DFT results

[r2SCAN on PBEsol geometries] amorphous Al2Sc, melt-quenched (remark: a learned potential made the glass): approximate Al contribution to the projected density of states at the Fermi level = 19 %, approximate Sc contribution to the projected density of states at the Fermi level = 81 %